Simulation summary

r²SCAN run on ordered Mg0.5Zn0.5Cu [P4/mmm] finished: permittivity at 633 nm (ε1) = -8.4, permittivity at 633 nm (ε2) = 5.8
r²SCAN run on CaMg5As4 [P-3m1] finished: bulk over shear modulus = 1.78, longitudinal sound speed = 5.37 km/s, transverse sound speed = 3.04 km/s, mean sound speed = 3.38 km/s, Debye temperature = 358 K, minimum lattice thermal conductivity = 0.81 W/(m K)